Measurements on TlSbTe2 (R-3m) find a density of 7.26 g/cm³.
Task: estimate the r2SCAN+rVV10 result for TlSbTe2 [R-3m].
Answer: calculated density 7.25 g/cc, decomposition energy (negative if stable) -24 meV per atom and cohesion energy 2.78 eV/atom

Q: What does r2SCAN+rVV10 give for Bi2S [P-3m1, trigonal]?
A: The calculated density is 8.31 g/cc, the cohesion energy is 2.93 eV/atom and the Fermi-level density of states is 0.094 per eV per atom.

Q: What does r2SCAN give for Ac4Al3CrO12 [P4/mmm, tetragonal]?
A: The calculated density is 8.76 g/cc.

Task: estimate the r2SCAN+rVV10 result for Mo6S2Se6Th [R-3, rhombohedral].
Answer: calculated density 7.47 g/cc, decomposition energy (negative if stable) -13 meV per atom and cohesion energy 5.26 eV/atom

Task: estimate the r2SCAN result for La15Al16O48 [R32].
Answer: calculated density 6.28 g/cc, decomposition energy (negative if stable) 47 meV per atom, cohesion energy 6.69 eV/atom and Fermi-level density of states 0.35 per eV per atom

Q: What does r2SCAN+rVV10 give for NbTe2Zr2 [I4/mmm, tetragonal]?
A: The calculated density is 7.20 g/cc, the decomposition energy (negative if stable) is 96 meV per atom, the cohesion energy is 5.51 eV/atom and the Fermi-level density of states is 0.51 per eV per atom.

Task: estimate the r2SCAN result for Ca9In2O12 [P-1, triclinic].
Answer: calculated density 4.07 g/cc, decomposition energy (negative if stable) 38 meV per atom and cohesion energy 5.40 eV/atom

Q: What does r2SCAN give for Fe3Si2V3 [R32, rhombohedral]?
A: The calculated density is 6.58 g/cc, the decomposition energy (negative if stable) is 117 meV per atom, the cohesion energy is 4.96 eV/atom and the Fermi-level density of states is 0.68 per eV per atom.

Task: estimate the r2SCAN result for half-Heusler AsHfIr.
Answer: calculated density 13.10 g/cc, decomposition energy (negative if stable) -53 meV per atom and cohesion energy 6.48 eV/atom

Q: What does r2SCAN+rVV10 give for F3O3TaZr [Pnma, orthorhombic]?
A: The calculated density is 4.90 g/cc, the decomposition energy (negative if stable) is 51 meV per atom and the cohesion energy is 6.78 eV/atom.

Q: What does r2SCAN give for Pt7Ge [I4mm]?
A: The calculated density is 19.19 g/cc, the decomposition energy (negative if stable) is 9 meV per atom, the cohesion energy is 5.61 eV/atom and the Fermi-level density of states is 0.72 per eV per atom.

Experiment gives SiO2 (C2/c) a density of 2270 kg/m³ (α tridymite) and a cohesive energy of 1853.9 kJ/mol (coesite, 298 K, enthalpy of atomisation from thermochemical data).
Task: estimate the r2SCAN result for coesite (silica).
Answer: calculated density 2.90 g/cc, decomposition energy (negative if stable) 14 meV per atom and cohesion energy 6.46 eV/atom

Task: estimate the r2SCAN+U result for Ca2N2Sr [Pbcn, orthorhombic].
Answer: calculated density 3.51 g/cc and decomposition energy (negative if stable) 60 meV per atom

Task: estimate the r2SCAN result for Cd2P2SeSr2 [R-3m, rhombohedral].
Answer: calculated density 4.95 g/cc, decomposition energy (negative if stable) 2 meV per atom and cohesion energy 3.36 eV/atom

Task: estimate the r2SCAN result for K2Mg5O30Sb6SnSr2TeTi [P3, trigonal].
Answer: calculated density 4.97 g/cc, decomposition energy (negative if stable) 27 meV per atom and cohesion energy 4.77 eV/atom

Task: estimate the r2SCAN result for CN13Si8SrY3 [P3, trigonal].
Answer: calculated density 4.21 g/cc, decomposition energy (negative if stable) 13 meV per atom and cohesion energy 6.10 eV/atom

Q: What does r2SCAN give for CuLi7O16Si4Sr4 [P2, monoclinic]?
A: The calculated density is 3.85 g/cc and the cohesion energy is 5.48 eV/atom.

Task: estimate the r2SCAN+rVV10 result for Mg2NaZr3 [P-6m2, hexagonal].
Answer: calculated density 3.96 g/cc, decomposition energy (negative if stable) 95 meV per atom, cohesion energy 3.70 eV/atom and Fermi-level density of states 0.64 per eV per atom

In the lab, BaSnF4 (P4/nmm) shows a density of 5.15 g/cm³ (tetragonal, X-ray density).
Task: estimate the r2SCAN result for tetragonal barium tetrafluorostannate.
Answer: calculated density 5.29 g/cc, decomposition energy (negative if stable) -26 meV per atom and cohesion energy 4.81 eV/atom

Task: estimate the r2SCAN result for Al12CaCo10Li7 [Amm2, orthorhombic].
Answer: calculated density 3.81 g/cc, cohesion energy 3.79 eV/atom and Fermi-level density of states 0.372 per eV per atom

Q: What does r2SCAN+rVV10 give for Cs2Hf2O5 [C2/m, monoclinic]?
A: The calculated density is 6.50 g/cc, the decomposition energy (negative if stable) is 60 meV per atom and the cohesion energy is 6.31 eV/atom.

Q: What does r2SCAN give for CoGeMnNi [P4/nmm, tetragonal]?
A: The calculated density is 8.60 g/cc, the decomposition energy (negative if stable) is 1 meV per atom, the cohesion energy is 4.43 eV/atom and the Fermi-level density of states is 0.33 per eV per atom.

Q: What does r2SCAN give for TiTa2C3 [Immm]?
A: The calculated density is 11.42 g/cc, the decomposition energy (negative if stable) is -3 meV per atom, the cohesion energy is 8.09 eV/atom and the Fermi-level density of states is 0.29 per eV per atom.

Q: What does r2SCAN+U+rVV10 give for MoO6PSi [P2_1/c, monoclinic]?
A: The calculated density is 3.89 g/cc and the decomposition energy (negative if stable) is 56 meV per atom.